Simulation summary

DFT-r2SCAN gives trigonal Sn₃In₃Au₃Pd (P3m1) a K0 of 81 GPa.
DFT-r2SCAN predicts that orthorhombic Hf₂YP₃ (Immm) has a K0 of 129 GPa.